HSE06-D3(BJ)//r2SCAN+rVV10 predicts that tris(acetylacetonato)ruthenium adsorbed on a full inhibitor layer of acetic acid (bound by AcOH + OH* → C2H3O2* + H2O; 3.4 per nm²) on a-SiO2 with an OH site density of 4.1 sites/nm² (slab cell with a surface area of 1.45 nm²) (remark: not checked against measurements; crowded by its periodic images; one patch of a glass that a learned potential made; the slab has a lower form) has a molecular adsorption energy, E(surface + molecule) − E(surface) − E(molecule) of -1.26 eV.